| compound | symmetry | system | measured | functional | remark | CBM effective mass [m0] |
|---|---|---|---|---|---|---|
| O₅Ta₂ | No. 55 | - | - | PBE | - | 0.71 |
| BiCs₂F₆Rb | No. 225 | - | - | LDA | - | 0.97 |
| BaPbTi2O6 | P4/mmm | - | - | TASK | doubtful | 0.73 |
| MoS₆W₂ | No. 156 | - | - | r²SCAN | - | 0.65 |
| CsF₃Mg | No. 221 | - | - | PBEsol | - | 0.43 |
| marshite (CuI) | - | -0.75% biaxial strain parallel to (111) | unstrained CuI (F-43m): electron mass 0.3 m_e (from emission band temperature shift, exciton-electron collision emission) | LDA | - | 0.13 |
| CaH2O2 | - | sheet | - | MS2 | - | 0.76 |
| inverse spinel O₄SnZn₂ | No. 74 | - | O4SnZn2 (Fd-3m): electron mass 0.23 m_e | r²SCAN | - | 0.24 |
| BaF₃K | No. 221 | - | - | PBEsol | - | 0.47 |
| HfO₈Zr₃ | No. 25 | +1% axial strain in the [001] direction | - | PBEsol | - | 0.81 |
| S₄SnTi | No. 164 | keeping the HfSnS₄ lattice | - | r2SCAN+rVV10 | doubtful | 0.93 |
| GeSi | No. 156 | sheared by +2.25% between the [11̄00] and [0001] axes | - | PBEsol | doubtful: the gap is so narrow that the bands may be inverted | 0.23 |
| Ge3Si3N8 | Pm | - | - | PBEsol | - | 0.36 |
| Ca₂O₆ScV | No. 87 | -2% biaxial strain parallel to (001) | - | PBE | - | 1.05 |
| O₁₀Ta₃V | No. 6 | +3.6% biaxial strain parallel to (001) | - | LDA | doubtful | 3.43 |
| AlGaO₆Sc₂ | No. 187 | - | - | PBE | - | 0.54 |